Crystal & Space group & System & Theory & Remark & Zr–Si distance for the 3 nearest Si atoms among the neighbors of Zr and of its initial site [Å] & k$_{stretch}$(Zr–Si) for the 3 nearest Si neighbouring Zr or its starting site [eV/Å²] & d(Zr–Si) for the 4th closest Si atom among the neighbours of Zr and of its initial site [Å] & k$_{stretch}$(Zr–Si) for the 4th closest Si to Zr among those adjacent to it or to its initial site [eV/Å²] & Length of the 5th to 7th shortest Zr···Si contacts among Si atoms neighboring Zr or its site before relaxation [Å] & Longitudinal spring constant between zirconium and its 5th through 7th nearest silicon atoms among the neighbors of its relaxed and initial positions [eV/Å²] \\
\hline
diamond cubic silicon & Fd$\bar{3}$m & substitutional Zr impurity (ZrSi), neutral charge state, relaxed off-site Zr configuration & GGA-PBEsol & from a small supercell, whose images affect the defect strongly & 2.54 & 8.9 & 2.88 & 2.7 & 3.05 & 1.3 \\